Crystal, Symmetry, System, Functional, Remark, Result
Bi3SbV4O16, "P2, no. 3", biaxially strained by -1.6% in the (100) plane, DFT-PBEsol, -, energy relative to the unstrained structure 3.199 meV/atom; direction-averaged in-plane stress σip (positive for tension) -2.220 GPa
CoIr3, Pm-3m, -1.2% biaxial strain in the (001) plane, PET-OMAD-S (machine-learned potential), -, energy relative to the unstrained structure 8.123 meV/atom; direction-averaged in-plane stress σip (positive for tension) -8.402 GPa
VCo3, Pm-3m, +1% biaxial strain in the (111) plane, MEAM (force field), -, energy relative to the unstrained structure 2.069 meV/atom; direction-averaged in-plane stress σip (positive for tension) 2.911 GPa
Ru3Ni3Ge2Si2, Cm, +1% biaxial strain in the (010) plane, SevenNet-l3i5 (machine-learned potential), -, energy relative to the unstrained structure 0.990 meV/atom; direction-averaged in-plane stress σip (positive for tension) 1.085 GPa
Mg2FeH6, "Fm-3m, no. 225", applied [110]–[001] shear of +6.75%, WC, -, energy relative to the unstrained structure 6.346 meV/atom; shearing stress (τ) 4.210 GPa
ordered SnS0.75Te0.25, "Amm2, no. 38", biaxially strained by -0.8% in the (100) plane, AM05, -, energy relative to the unstrained structure 0.875 meV/atom; direction-averaged in-plane stress σip (positive for tension) -0.692 GPa
C17H15NO4, "P1, no. 1", biaxially strained by +1% in the (001) plane, rVV10, -, energy relative to the unstrained structure -0.001 meV/atom; direction-averaged in-plane stress σip (positive for tension) 0.133 GPa
Cu2ZnSiSe4, "Pmn2_1, no. 31", biaxially strained by -1% in the (010) plane, DFT-r2SCAN, -, energy relative to the unstrained structure 1.755 meV/atom; direction-averaged in-plane stress σip (positive for tension) -1.308 GPa
Mg3HfTi2Ag6, "Cmmm, no. 65", -2% strain applied along the [100] axis, MACE-MPA-0 (machine-learned potential), doubtful: it relaxed to a cell whose proportions differ from the given one's by over 8%, energy relative to the unstrained structure 1.457 meV/atom; longitudinal stress in uniaxial tension (+) or compression (−) -1.219 GPa
fcc Ar, Fm-3m, -0.8% biaxial strain in the (111) plane, SCAN+rVV10, -, energy relative to the unstrained structure 0.772 meV/atom; direction-averaged in-plane stress σip (positive for tension) -0.130 GPa
SnPtO4, "Cmmm, no. 65", +1.5% biaxial (100) strain at constant perpendicular cell length, mBEEF, -, energy relative to the unstrained structure 8.233 meV/atom; direction-averaged in-plane stress σip (positive for tension) 8.787 GPa
L12 Fe3Ga, -, "+2% [110] uniaxial strain, lateral dimensions fixed", MACE-MPA-0 (machine-learned potential), -, energy relative to the unstrained structure 3.442 meV/atom; longitudinal stress in uniaxial tension (+) or compression (−) 4.369 GPa
Ta3W2Mo3, "Imm2, no. 44", biaxially strained by +0.5% in the (010) plane, EAM (force field), -, energy relative to the unstrained structure 1.030 meV/atom; direction-averaged in-plane stress σip (positive for tension) 1.973 GPa
CrN, I4/mmm, +1% biaxial strain in the (110) plane, PET-OMat-S (machine-learned potential), -, energy relative to the unstrained structure 2.030 meV/atom; direction-averaged in-plane stress σip (positive for tension) 3.328 GPa
SrMg2Hg6, "Immm, no. 71", biaxially strained by +2.4% in the (001) plane, DFT-r2SCAN, doubtful, energy relative to the unstrained structure 4.606 meV/atom
ordered BiSbS0.5Te2.5, "P2/m, no. 10", +1.5% biaxial (001) strain at constant perpendicular cell length, r2SCAN+D3(BJ), -, energy relative to the unstrained structure 4.013 meV/atom; direction-averaged in-plane stress σip (positive for tension) 1.301 GPa